DFT results

In experiments on CaMoO3 (perovskite type, Pnma), the density is 5.171 g/cm³ (X-ray cell volume). According to DFT (r2SCAN), CaMoO3 (space group P-1) has a ρ_calc of 4.94 g/cm³, a formation energy ΔEcp relative to the most competing phases of 127 meV per atom and an E_coh of 5.77 eV/atom.